| formula | symmetry | system | method | result |
|---|---|---|---|---|
| β-WB | Cmcm | - | r²SCAN+SOC | density of states within about 0.2 eV of the Fermi level 0.384 states/eV per atom; mean Fermi velocity 6.545 10⁵ m/s |
| cubic Nb7Ru | Im-3m | [001] axis strained uniaxially by +4.5% | HISS | density of states within about 0.2 eV of the Fermi level 0.891 states/eV per atom; energy relative to the unstrained cell 21.38 meV/atom; uniaxial stress, positive in tension 9.888 GPa |
| KAgCl3 | R-3c | started as R-3c | DFT-r2SCAN | density of states within about 0.2 eV of the Fermi level 0.267 states/eV per atom |
| tetragonal MoNi2Ga | P4/mmm | - | LAK | density of states within about 0.2 eV of the Fermi level 0.768 states/eV per atom; mean Fermi velocity 3.865 10⁵ m/s |
| cubic tellurium (Te) | Pm-3m | at 3 gigapascals | DFT-HSE06 | density of states within about 0.2 eV of the Fermi level 0.443 states/eV per atom; mean Fermi velocity 19.19 10⁵ m/s |
| orthorhombic Ru2AgCu3 | Amm2 | [001] axis strained uniaxially by -1.5% | rMS-RPBEl | density of states within about 0.2 eV of the Fermi level 1.120 states/eV per atom |
| tetragonal Sc5Co4Pd | P4/mmm | (001) in-plane biaxial strain of -2% | N12 | density of states within about 0.2 eV of the Fermi level 0.443 states/eV per atom; mean in-plane stress, positive in tension -4.455 GPa |
| Fe7Ni3 | C2/m | +1% uniaxial strain along [001] | DFT-HSE06 | density of states within about 0.2 eV of the Fermi level 0.336 states/eV per atom; spin polarisation near the Fermi level -37.68 %; largest spin moment on one atom 3.195 μB |
| La2Rh4FeP3 | P-4m2 | - | AM05 | density of states within about 0.2 eV of the Fermi level 0.601 states/eV per atom; spin polarisation near the Fermi level -8.01 %; largest spin moment on one atom 2.662 μB |
| monoclinic trinickel tetraselenide (Ni3Se4) | C2/m | at the lattice parameters of Pd3Se4 | DFT-PBEsol | density of states within about 0.2 eV of the Fermi level 0.667 states/eV per atom |
| trigonal Sc3PtZn2 | P-3m1 | - | MS-B86bl | density of states within about 0.2 eV of the Fermi level 0.620 states/eV per atom |
| orthorhombic NbMoIr2Co4 | Amm2 | - | DFT-r2SCAN | density of states within about 0.2 eV of the Fermi level 0.462 states/eV per atom; spin polarisation near the Fermi level -7.46 %; shear modulus (Hill average) 135.6 GPa; Young's modulus (Hill average) 345.2 GPa; largest spin moment on one atom 1.265 μB; Poisson's ratio (Hill average) 0.273 |